Compound, Symmetry, Method, Mean plasma frequency [eV]
CuCo2S4, Fd-3m, "r2SCAN, from the Fermi surface", 2.52
Zr-Fe-Be compound Zr2Fe3Be, P6_3/mmc, "r2SCAN, from the Fermi surface", 1.61
Co-Ni compound CoNi, R-3m, "r2SCAN, from the Fermi surface", 7.53
Pt5Cu4Sb, P-1, "r2SCAN, from the Fermi surface", 5.28